| Crystal | Symmetry | Theory | Theoretical energy gap [eV] |
|---|---|---|---|
| Pb2Zr3O8 | C2/m | LC-ωPBE | 9.6 |